CdZnS2 [Pmn21]
functional: a photovoltaic cell's simulation (drift-diffusion, with HSE06's gap and AMSET on r2SCAN's bands)
PCE under a 405 nm laser: 59.0 %
J–V curve fill factor at a laser wavelength of 405 nm: 88 %
zero-bias spectral responsivity (SR) at a laser wavelength of 405 nm: 323 mA/W
open-circuit voltage under 405 nm laser illumination: 2.06 V